First-principles data

| formula | space group | functional | calculated band-gap energy [eV] | observed |
|---|---|---|---|---|
| CaCd3Zn | I4mm | PBEsol | 0.00 | - |
| LaGaO3 (lanthanum gallium oxide) | P63/mmc | r²SCAN+D3(BJ) | 3.26 | LaGaO3 (orthorhombic perovskite, Pnma): band gap = 4.4 eV |